Simulation summary

Calculations on MnAl6 (Cmcm) (-2.4% uniaxial strain along [010]) with r²SCAN-L yield a N(E) within ~0.4 eV of EF of 0.317 states/eV per atom.

With SevenNet-l3i5 (machine-learned potential), we obtain for C5CrMoSi3 (R3m) (remark: without LO-TO splitting) a highest phonon wavenumber at q = 0 (without LO–TO splitting) of 935 cm-1.